Formula, Case, Method, Remark, ε(+3/+1) relative to the valence band maximum of bixbyite In₂O₃ [eV]
hydrogen-decorated oxygen vacancy close to the a-Al₂O₃/bixbyite-In₂O₃(001) interface, "a-Al₂O₃ side of interface 1, d = 0.1 Å", HSE06, one site in one model; the passivant doesn't stay bonded at the defect; this method missed its lab check, 2.43